crystal; symmetry; system; method; result
monoclinic CdSc2In; No. 12; -; LDA; calculated band gap 0.00 eV
trigonal CoNiCuAl2 (11-20) surface; No. 156; 3.9 Å slab; PBEsol; density of states within about 0.2 eV of the Fermi level 0.740 states/eV per atom
monoclinic ZrPtSe4; No. 12; -; r²SCAN+D3(BJ); "lattice constant a 13.99 Å; lattice constant b 3.740 Å; lattice constant c 12.46 Å"
monoclinic Cs2SrSn2S4; No. 12; -; HSE06; "lattice constant a 18.18 Å; lattice constant b 4.158 Å; lattice constant c 8.816 Å; density 4.035 g/cm³; mean distance to the nearest neighbour 2.794 Å; β of the conventional cell 117.4 °"